DFT results

1. TiGaSi [No. 63], ε_[010] = -0.8%, uniaxial: PBEsol N(E) within ~0.2 eV of E$_F$ 0.506 states/eV per atom, strain energy per atom 0.448 meV/atom, longitudinal stress in uniaxial tension (+) or compression (−) -1.361 GPa